| crystal | symmetry | theory | remark | formation energy [eV/atom] |
|---|---|---|---|---|
| VAu6Cu | P4/mmm | rMS-RPBEl | doubtful: it includes the strain energy of another functional's geometry | -0.05 |